According to GGA-PBEsol, Hf3ZrTi2Au3Cu3 (Cmm2) (-1.2% uniaxial strain along [001]) (remark: without LO-TO splitting) has a highest optical phonon frequency at Γ of 255 cm-1.
At the HSE06 hybrid DFT level, TiPd3 (I4/mmm) (remark: without LO-TO splitting) shows a highest optical phonon frequency at Γ of 209 cm-1.